ordered Zr₀.₅Ti₀.₅O₂(1 0 0) surface (space group Pmma), 5.8 Å slab
functional: DFT-HSE06
ionization energy: 7.44 eV

Cd₂HgS₂Te(112̄0) surface (space group P3m1), 8.6 Å slab
functional: DFT-PBE
ionization energy: 5.38 eV

Cs₂SnBrCl₅(1 0 0) surface (space group I4mm), 11.1 Å slab
functional: DFT-PBEsol
ionization energy: 6.99 eV

In₃AlGa₂S₃Se₃, 2D sheet
functional: DFT (LDA)
remark: doubtful
ionization energy: 6.03 eV